unsupported (010) nanosheet comprising 6 cationic layers of m-HfO₂ (P21/c), with 1 × (O replaced by 2 Cl) on each face per 26 Å² cell / HSE06 on r²SCAN+rVV10 geometries (remark: this method missed its lab check; the k-mesh can miss a band edge) / average bulk-referenced IP of the two surfaces: 9.32 eV
vacuum-separated Hf₀.₅Zr₀.₅O₂ (100) slab containing 8 cation planes and constructed from the non-centrosymmetric orthorhombic structure (space group Pca2_1), polar axis c, Hf and Zr in alternate planes, with 2 H2O taken up on each face per 26 Å² cell / one-shot HSE06 on r²SCAN+rVV10 orbitals and geometries (remark: this method missed its lab check; sensitive to the arrangement of H; the k-mesh can miss a band edge) / bulk-based ionization potential (IP) of the positive polar face: 6.78 eV / ionisation energy from the bulk band edge (polarisation's negative face): 7.22 eV
vacuum-separated ZrO₂ (001) slab containing 8 cation planes and constructed from the non-centrosymmetric orthorhombic structure (space group Pca2_1), polar axis c, with 2 H2O taken up on each face and 1 × (H⁺ taken off on the positive face and H⁺ added on the negative face) per 27 Å² cell / one-shot HSE06 on r²SCAN+rVV10 orbitals and geometries (remark: not checked against measurements; sensitive to the arrangement of H; the k-mesh can miss a band edge) / IP of the P+ surface: 6.80 eV / IE of the P⁻ face: 6.15 eV / P+ surface electron affinity: 1.38 eV / EA of the negatively polarized surface: 0.72 eV / calculated band gap (counting any surface states): 5.43 eV